Simulation summary

TaTiSi (Fmmm, no. 69)
functional: r2SCAN
magnetization M: 0.00 μ_B/atom